Simulation summary

At the r²SCAN level, Ag3GeI2F6 (C2/m, #12) shows a reflectance at 450 nm of 8 %, a reflectance at 550 nm of 6 %, a reflectance at 633 nm of 7 % and a reflectance at 650 nm of 7 %.

At the r²SCAN level, LuOsB4 (Pbam, #55) shows a reflectance at 450 nm of 41 %, a reflectance at 550 nm of 39 %, a reflectance at 633 nm of 39 % and a reflectance at 650 nm of 39 %.

At the r²SCAN level, IrCu2Zn5 (I4/mmm, #139) shows a reflectance at 450 nm of 46 %, a reflectance at 550 nm of 58 %, a reflectance at 633 nm of 68 % and a reflectance at 650 nm of 69 %.

According to r²SCAN, Mg5Rh4In (P4/mmm, #123) has a reflectance at 450 nm of 58 %, a reflectance at 550 nm of 60 %, a reflectance at 633 nm of 65 % and a reflectance at 650 nm of 66 %.

According to r²SCAN, AgAu6 (R-3, #148) has a reflectance at 450 nm of 51 %, a reflectance at 550 nm of 74 %, a reflectance at 633 nm of 86 % and a reflectance at 650 nm of 88 %.

According to r²SCAN, NbWMo (Fmm2, #42) has a reflectance at 450 nm of 59 %, a reflectance at 550 nm of 57 %, a reflectance at 633 nm of 61 % and a reflectance at 650 nm of 61 %.

According to r²SCAN, VCu3Zn2 (P4/mmm, #123) has a reflectance at 450 nm of 59 %, a reflectance at 550 nm of 57 %, a reflectance at 633 nm of 60 % and a reflectance at 650 nm of 61 %.

According to r²SCAN, ScAlSn (Cmcm, #63) has a reflectance at 450 nm of 55 %, a reflectance at 550 nm of 52 %, a reflectance at 633 nm of 54 % and a reflectance at 650 nm of 54 %.

At the r²SCAN level, ZrRhGe (P-62m) shows a reflectance at 450 nm of 50 %, a reflectance at 550 nm of 51 %, a reflectance at 633 nm of 50 % and a reflectance at 650 nm of 50 %.

According to r²SCAN, Sc3HfZr2N6 (C2/m, #12) has a reflectance at 450 nm of 8 %, a reflectance at 550 nm of 67 %, a reflectance at 633 nm of 85 % and a reflectance at 650 nm of 87 %.

At the r²SCAN level, MgGa2Al6 (C2/m, #12) shows a reflectance at 450 nm of 90 %, a reflectance at 550 nm of 90 %, a reflectance at 633 nm of 88 % and a reflectance at 650 nm of 87 %.

At the r²SCAN level, YPt4Zn (F-43m, #216) shows a reflectance at 450 nm of 59 %, a reflectance at 550 nm of 56 %, a reflectance at 633 nm of 55 % and a reflectance at 650 nm of 55 %.

According to r²SCAN, ErPt2 Laves phase has a reflectance at 450 nm of 65 %, a reflectance at 550 nm of 62 %, a reflectance at 633 nm of 49 % and a reflectance at 650 nm of 47 %.

According to r²SCAN, Pt9CuSb2 (P4/mmm, #123) has a reflectance at 450 nm of 62 %, a reflectance at 550 nm of 62 %, a reflectance at 633 nm of 63 % and a reflectance at 650 nm of 63 %.

At the r²SCAN level, Zr2RhGa2 (C2/m) shows a reflectance at 450 nm of 47 %, a reflectance at 550 nm of 48 %, a reflectance at 633 nm of 52 % and a reflectance at 650 nm of 53 %.

According to r²SCAN, Sc6CoGa2 (P-62m, #189) has a reflectance at 450 nm of 44 %, a reflectance at 550 nm of 46 %, a reflectance at 633 nm of 50 % and a reflectance at 650 nm of 50 %.